formula; symmetry; system; method; remark; result
Ni2GeSi2; I4/mmm; -; optB86b-vdW; -; D(E) averaged from about 0.2 eV below to about 0.2 eV above EF 0.468 states/eV per atom
NbNiSi; F-43m; -; LAK; -; "D(E) averaged from about 0.2 eV below to about 0.2 eV above EF 0.872 states/eV per atom; mean magnitude of the group velocity on the Fermi surface 3.190 10⁵ m/s"
TaWAs2Cl2; P-6m2; under an applied pressure of 4 GPa; optB88-vdW; -; D(E) averaged from about 0.2 eV below to about 0.2 eV above EF 0.503 states/eV per atom
ZrSnSe4; -; 2D form, constrained to the ZrSnS4 lattice; WC+SOC; -; D(E) averaged from about 0.2 eV below to about 0.2 eV above EF 0.193 states/eV per atom
PtSeTe; P3m1; uniaxially strained by +2.4% along [11-20]; PW91; -; "D(E) averaged from about 0.2 eV below to about 0.2 eV above EF 0.337 states/eV per atom; energy difference ΔE with respect to the unstrained lattice 4.316 meV per atom; uniaxial stress (+ tensile, − compressive) 2.547 GPa"
Ta4WC5; R-3m; biaxially strained by +0.75% in the (0001) plane; r2SCAN; -; "D(E) averaged from about 0.2 eV below to about 0.2 eV above EF 0.336 states/eV per atom; energy difference ΔE with respect to the unstrained lattice 2.223 meV per atom; average in-plane stress (tensile positive) 4.539 GPa"
HgMnS2; P3m1; on the lattice of CdMnS2; PBE; doubtful; "D(E) averaged from about 0.2 eV below to about 0.2 eV above EF 0.040 states/eV per atom; spin polarization near the Fermi level 25.60 %"
ordered In0.8Ga0.2As0.2Sb0.8; R-3m; under an applied pressure of 1 GPa; LDA; -; D(E) averaged from about 0.2 eV below to about 0.2 eV above EF 0.564 states/eV per atom